First-principles data

With DD-r2SCAN, we obtain for Sr on Hf's site next to interstitial H in monoclinic HfO2 in P21/c (net spin 1 μB at charge -2 and 0 μB at charge -3) (remark: one charge is never the lowest (negative U); the pair isn't bound at some charges; one vibration describes it poorly; the host also self-traps holes; such barriers missed their lab check, and real ones can be far lower) a Marcus barrier for valence-band hole capture by the -3 charge state of 0.21 eV.
Calculations on W in place of one Si atom 4.6 Å below the Si-terminated NiSi2(111) surface (W relaxes off the site) with BEEF-vdW on rescaled rev-vdW-DF2 geometries (remark: the same calculation in rev-vdW-DF2 missed its lab check on pure metals) yield an energy to replace one silicon atom with tungsten using the elemental solids as reservoirs of 1.28 eV.